formula; space group; system; theory; remark; result
HfZrO4; Pc; complex of gallium incorporated on the hafnium sublattice and an oxygen vacancy, polar orthorhombic phase, Hf and Zr in alternate (001) planes, charge +2, spin 1/2, on the O site with 2 Hf and 1 Zr at a mean 2.11 Å, about C1 symmetry, nucleus: O with 2 Hf at 2.01 to 2.21 Å and 1 Zr at 2.15 Å, 2.7 Å from the atom with the most spin; r2SCAN on HSE06 geometries; in a test radical the isotropic part was over 25% off the all-electron value; "a_iso(¹⁷O) -8.23 MHz; anisotropic ¹⁷O hyperfine coupling constant b (A∥ = a + 2b) -8.85 MHz"
corundum (Al2O3); -; complex of gallium incorporated on the aluminum sublattice and interstitial oxygen, charge +1, spin 1/2, about C1 symmetry, nucleus: O with 3 Al at 1.87 to 1.99 Å and 1 Ga at 1.90 Å, 2.36 Å from the atom with the most spin; r2SCAN on HSE06 geometries; in a test radical the isotropic part was over 25% off the all-electron value; "a_iso(¹⁷O) -8.94 MHz; anisotropic ¹⁷O hyperfine coupling constant b (A∥ = a + 2b) -7.01 MHz"
baddeleyite-type HfO2; -; complex of barium incorporated on the hafnium sublattice and tungsten incorporated on the hafnium sublattice, charge -1, spin 1/2, about C1 symmetry, nucleus: O with 1 W at 2.11 Å and 3 Hf at 2.20 to 2.30 Å, 2.11 Å from the atom with the most spin; DD-PBE0 on HSE06 geometries; -; "a_iso(¹⁷O) -3.69 MHz; anisotropic ¹⁷O hyperfine coupling constant b (A∥ = a + 2b) -5.86 MHz; integrated spin magnetization in the atom's Voronoi volume 0.046 electrons"